Simulation summary

* Ag3Au3Ge10P12(211) slab (space group #5): r2SCAN+rVV10 (remark: may be polar) γ_surf 1.01 J m⁻²
* Ba-Hg compound BaHg5 (space group #191), (21-31) slab: DFT (PBEsol) (remark: perhaps lowered by a distortion) γ_surf 0.45 J m⁻²
* Mn-Rh-Pd compound Mn3RhPd2 (space group #12), (010) slab: DFT (r2SCAN) γ_surf 1.84 J m⁻²
* Ga2OCl4 (space group P-1), (110) surface: r2SCAN+rVV10 γ_surf 0.14 J m⁻²